| crystal | symmetry | case | method | remark | magnetic moment [Bohr magnetons per atom] |
|---|---|---|---|---|---|
| CrTe2F | R-3m | - | MS-B86bl | - | 0.70 |
| Ta5VCo10 | Immm | biaxially strained by +3% in the (001) plane | HSE06 | - | 0.57 |
| BaCrS2 | P4/nmm | biaxially strained by +1.5% in the (001) plane | TM | - | 1.00 |
| TiNi4Cu5 | P4/mmm | on the lattice of TiNi4Al5 | PBEsol | doubtful | 0.01 |
| ScNiCr2O6 | R3 | ε = -3.6% along [11-20], all other strain components zero | r²SCAN | - | 0.30 |
| RuInO4 | P21/c | biaxially strained by +1.5% in the (001) plane | PBEsol | - | 0.17 |
| Ca2MnS3 | P-3m1 | lattice parameters set to Ca2MgS3 values | r2SCAN+SOC | - | 0.83 |
| Ru2Rh2Co | R3m | - | PBEsol | - | 0.36 |
| MgNi2Cl6 | C2/m | - | r2SCAN+rVV10 | - | 0.44 |
| FeRh3Al2 | P4/mmm | biaxially strained by -0.8% in the (001) plane | rSCAN | - | 0.74 |
| CsMnCl3 | Pm-3m | biaxially strained by -1.5% in the (001) plane | PBEsol | - | 0.00 |
| CrIn | Fd-3m | - | LDA | - | 0.00 |